GFN1-xTB (tight binding) predicts that AsIn2P [R3m, rhombohedral] has a transverse elastic wave velocity in the polycrystal of 1.936 km/s and a θD^el of 215.6 K. GGA-PBEsol gives AlIn2N3 [Immm, orthorhombic] a transverse elastic wave velocity in the polycrystal of 4.020 km/s and a θD^el of 593.4 K. PBE+D3(BJ) gives AlBAsSb [R3m] a transverse elastic wave velocity in the polycrystal of 3.443 km/s and a θD^el of 413.0 K. BLYP gives α-tungsten trioxide [P4/nmm, tetragonal] a transverse elastic wave velocity in the polycrystal of 3.514 km/s and a θD^el of 474.9 K. As measured, WO3 (phase not stated) has a Debye temperature of 380 K (1 to 55 K, calorimetric, heat capacity). r²SCAN predicts that HfO9Pb3Ti2 [Cm, monoclinic] has a transverse elastic wave velocity in the polycrystal of 2.248 km/s and a θD^el of 316.0 K. LAK gives Al3As2P [I-4m2, tetragonal] a transverse elastic wave velocity in the polycrystal of 3.972 km/s and a θD^el of 463.6 K. GGA-PBEsol gives Cu3Sn [P63/mmc, hexagonal] a transverse elastic wave velocity in the polycrystal of 2.246 km/s and a θD^el of 312.8 K. GGA-PBEsol gives AgLiS [Cmcm, orthorhombic] a transverse elastic wave velocity in the polycrystal of 1.333 km/s and a θD^el of 168.8 K. PBE+D3(BJ) gives AlAsInP [Pmm2, orthorhombic] a transverse elastic wave velocity in the polycrystal of 2.881 km/s and a θD^el of 330.6 K. MACE-MPA-0 (machine-learned potential) predicts that InO7ScSi2 [C2/c, monoclinic] has a transverse elastic wave velocity in the polycrystal of 4.004 km/s and a θD^el of 579.6 K. GGA-PBE gives Ni2SiV [Pmm2, orthorhombic] a transverse elastic wave velocity in the polycrystal of 2.874 km/s and a θD^el of 425.2 K. SevenNet-l3i5 (machine-learned potential) predicts that CHfNNb [C2, monoclinic] has a transverse elastic wave velocity in the polycrystal of 3.542 km/s and a θD^el of 517.3 K. GGA-PBE predicts that CdZnO2 [R-3m] has a transverse elastic wave velocity in the polycrystal of 2.897 km/s and a θD^el of 426.3 K. GGA-PBEsol predicts that barium aluminum niobate [Fm-3m, cubic] has a transverse elastic wave velocity in the polycrystal of 3.996 km/s and a θD^el of 568.1 K. rigid-ion Morse (force field) predicts that BaSrZrSnO6 [P4/nmm] has a transverse elastic wave velocity in the polycrystal of 3.981 km/s and a θD^el of 543.6 K. PBE+D3(BJ) predicts that ZnO [P42/mnm] has a transverse elastic wave velocity in the polycrystal of 2.458 km/s and a θD^el of 355.0 K. Measurements on ZnO (P63mc) find a transverse speed of sound of 2.72 km/s. Measurements on ZnO (zincite, P63mc) find a Debye temperature of 410 K (polycrystal, 298 K, from elastic constants, 99% dense).